Computed values

| compound | space group | case | method | remark | work function [eV] | experiment |
|---|---|---|---|---|---|---|
| MoNi2Si2 | P4/mbm | (100) surface, 6.7 Å film | HISS | - | 5.28 | - |
| Hf4O | - | (010) slab, about 14 Å thick, with Sn for the outermost Hf | r²SCAN | - | 4.37 | - |
| CuLaCa2 | P4mm | (110) face, 7.6 Å film | HISS+SOC | - | 2.89 | - |
| Cu2RuY8 | C2/m | (100) face, 8.1 Å film | HSE06 | - | 3.07 | - |
| GaNiSc2 | P4/mmm | (110) face, 4.5 Å film | HISS | - | 3.63 | - |
| Al4CuRu | P4/mmm | (101) face, 10.0 Å film | LDA | - | 4.47 | - |
| face-centered cubic Ru | - | (110) face, 12.0 Å film | r²SCAN | - | 4.38 | Ru (hexagonal close packed, P63/mmc): work function = 4.71 eV |
| ZrB12 | Fm-3m | (001) face, 11.0 Å film | LDA | - | 5.44 | - |
| CuRu | P-6m2 | (11-20) face, 3.9 Å film | SOGGA | - | 4.42 | - |
| TaV2Ru | F-43m | (110) surface, 8.6 Å film | PBEsol | - | 4.71 | - |
| Nb2HfN | P4/nmm | (100) face, 8.1 Å film | PBEsol | - | 3.61 | - |
| La2SbSe | - | (11-20) slab, about 9 Å thick ({110} on the underlying cubic axes) | rMS-RPBEl | - | 2.90 | - |
| half-Heusler IrTaGe | - | (110) face, 8.4 Å film | r2SCAN+D3(BJ) | - | 4.43 | - |
| C14 Ru2Y | - | (10-10) face, 13.5 Å film | r2SCAN+SOC | - | 3.01 | - |
| Zn2Ta3N | P4132 | (001) face, 3.5 Å film | HSE06 | doubtful: the k-mesh, or the interpolation on it, may be too coarse | 3.84 | - |
| IrMgGe | P4/nmm | (100) face, 8.2 Å film | PBEsol | - | 4.30 | - |
| TaWCr2 | Fm-3m | (110) surface, 6.4 Å film | r²SCAN | - | 4.84 | - |
| Pt3Pd2 | - | (110) film, about 8 Å thick ({100} on the underlying cubic axes), with Cu for the outermost Pd | PBEsol | - | 5.37 | - |
| Cu2AgAu | Pmmm | (110) face, 8.8 Å film | HSE06 | - | 4.76 | - |
| Ir8Hf | I4/mmm | (100) face, 8.2 Å film | PBEsol | - | 4.95 | - |
| In2La6Sb | P-62m | (10-10) face, 22.6 Å film | HSE06 | - | 2.90 | - |
| ZrWSi | - | (001) film, about 8 Å thick (on the ordered crystal's own axes), with Ta for the outermost Zr | r²SCAN | - | 4.75 | - |
| SnZnY2 | P21/m | (010) face, 8.4 Å film | r2SCAN+rVV10 | - | 3.31 | - |
| AgW7 | Cmmm | (010) face, 8.9 Å film | vdW-DF3-opt1 | - | 4.89 | - |